Simulation summary

Formula & Symmetry & System & Theory & Result \\
\hline
C14 TiCr2 & P63/mmc & at 9 GPa & r²SCAN & relative volume variation -3.855 % \\
WLiAgO₄ & I-4, #82 & in the unit cell of NaLiWO₄ & PBEsol & C33 46.65 GPa; C44 13.00 GPa; ν_VRH 0.361; polycrystalline longitudinal sound velocity 3.036 km s⁻¹; polycrystalline transverse sound velocity 1.416 km s⁻¹; elastic Debye temperature θD 187.3 K \\